r2SCAN+rVV10 with HSE06 band edges predicts that Sb(0001) on HfO2(001) (tetragonal zirconia structure) has an n-type SBH of 1.72 eV.